Computed values

We ran rev-vdW-DF2 on A15 Nb3Al [Pm-3n] and found that its shortest Al-Nb distance is 2.892 Å and its shortest Nb-Nb distance is 2.587 Å.